With r2SCAN+rVV10, we obtain for Hf12NiBe11HgCs2Te12 in P1, triclinic a weighted surface energy of the Wulff shape of 0.50 J/m^2, a proportion of the equilibrium particle surface occupied by the dominant facet type of 66 %, a Wulff shape flatness of 4.35, an elongation of the equilibrium crystal shape of 1.03, a sphericity (Wulff construction) of 0.65 and a 5 nm particle formation energy of -0.542 eV/atom.
With r2SCAN, we obtain for Ga4Zr7C5 (0001) in P-3m1, trigonal a surface energy σ of 1.26 J/m^2.